First-principles data

| Crystal | Symmetry | System | Theory | Remark | Result | expt. |
|---|---|---|---|---|---|---|
| PbBi2O6 | No. 162 | - | HLE17 | - | hole conductivity effective mass (directional harmonic mean) 0.706 m_0 | - |
| 1T-hafnium diselenide | No. 164 | +4.5% uniaxial strain along [1-100] | HLE17 | - | hole conductivity effective mass (directional harmonic mean) 0.316 m_0 | - |
| Sr2Ca2SbBiO | No. 107 | - | r2SCAN | - | hole conductivity effective mass (directional harmonic mean) 0.272 m_0 | - |
| GeH3Cl | Cmc21 | +1% biaxial strain in the (001) plane | r2SCAN+D3(BJ) | doubtful | hole conductivity effective mass (directional harmonic mean) 1.428 m_0 | - |
| CAsF5N2OSe2 | No. 14 | - | HISS | doubtful | hole conductivity effective mass (directional harmonic mean) 7.510 m_0 | - |
| NaAuH2S2 | No. 6 | on the lattice of NaAgH2S2 | PBEsol | doubtful | hole conductivity effective mass (directional harmonic mean) 0.928 m_0 | - |
| C16H11IO | No. 1 | at 2 GPa | EV93 | doubtful | hole conductivity effective mass (directional harmonic mean) 2.064 m_0 | - |
| Mg2Zn3S5 | No. 44 | -1% uniaxial strain along [010] | r2SCAN | - | hole conductivity effective mass (directional harmonic mean) 0.533 m_0; strain energy 0.536 meV atom⁻¹; σ (uniaxial, tension positive) -0.757 GPa | - |
| C8H12 | No. 15 | - | rVV10 | doubtful | hole conductivity effective mass (directional harmonic mean) 4.826 m_0 | - |
| wurtzite gallium phosphide | No. 186 | +4.5% shear strain between [1-100] and [0001] | r2SCAN | - | hole conductivity effective mass (directional harmonic mean) 0.288 m_0; strain energy 6.024 meV atom⁻¹; tangential stress 2.106 GPa | unstrained GaP (F-43m): hole mass 0.5 m_e (mean value) |
| RhC6N6H3 | No. 162 | -2.4% biaxial strain in the (0001) plane | rVV10 | doubtful | hole conductivity effective mass (directional harmonic mean) 2.966 m_0 | - |
| C20H24N4O10 | No. 2 | - | HSE06+D3 | doubtful | hole conductivity effective mass (directional harmonic mean) 6.288 m_0 | - |
| gamma-silicon nitride | No. 227 | - | PBEsol | doubtful | hole conductivity effective mass (directional harmonic mean) 0.764 m_0 | - |
| Ag5Se2Cl | C2/m | +2.4% biaxial strain in the (001) plane | vdW-DF-C09 | - | hole conductivity effective mass (directional harmonic mean) 0.635 m_0 | - |
| MgMnTeO6 | No. 149 | at 2 GPa | PBEsol | not the ground state | hole conductivity effective mass (directional harmonic mean) 2.920 m_0; maximum site-projected spin moment 2.638 μB; magnetocrystalline anisotropy energy (positive for an easy axis) 0.014 meV atom⁻¹; magnetocrystalline anisotropy energy density (positive for an easy axis) 0.216 MJ/m³; μ_orb of the most magnetic element -0.020 μB | - |
| γ-magnesium orthogermanate | - | at 7.5 GPa | WC | doubtful | hole conductivity effective mass (directional harmonic mean) 0.890 m_0 | - |
| Ca4Zr3O10 | I4/mmm | - | r2SCAN | - | hole conductivity effective mass (directional harmonic mean) 1.424 m_0; median optical transition energy 8.250 eV | - |
| K2SeF2Cl4 | No. 139 | - | r2SCAN | - | hole conductivity effective mass (directional harmonic mean) 1.612 m_0 | - |
| C8H20Cl4Se2Sn | No. 14 | - | r2SCAN+D3(BJ) | - | hole conductivity effective mass (directional harmonic mean) 2.969 m_0 | - |
| ScSbGa2O6 | R3 | on the lattice of ScSbIn2O6 | PBEsol | doubtful | hole conductivity effective mass (directional harmonic mean) 5.821 m_0 | - |
| C6H2B2Cl2Se4 | No. 2 | -3% biaxial strain in the (001) plane | r2SCAN+D3(BJ) | doubtful | hole conductivity effective mass (directional harmonic mean) 2.131 m_0 | - |
| LiZnCdGaSe4 | No. 82 | +2.25% biaxial strain in the (110) plane | PBEsol | - | hole conductivity effective mass (directional harmonic mean) 0.315 m_0; strain energy 5.917 meV atom⁻¹; direction-averaged in-plane stress σip (positive for tension) 1.764 GPa | - |
| RbKS5 | No. 8 | - | vdW-DF-C09 | - | hole conductivity effective mass (directional harmonic mean) 1.011 m_0 | - |
| Mg2Cd2HgTe5 | No. 8 | +2% biaxial strain in the (001) plane, other dimensions held | PBEsol | - | hole conductivity effective mass (directional harmonic mean) 0.221 m_0; strain energy 6.719 meV atom⁻¹; direction-averaged in-plane stress σip (positive for tension) 1.595 GPa | - |